Simulation summary

r2SCAN run on AcCsF6Zn [Imma, no. 74] finished: formation energy = -3.50 eV per atom
r2SCAN run on antiperovskite AlCHo3 finished: formation energy = -0.55 eV per atom
r2SCAN run on Pd4SnY3 [Pm, no. 6] finished: formation energy = -0.87 eV per atom
r2SCAN run on ZrCuAl [P-62m] finished: formation energy = -0.47 eV per atom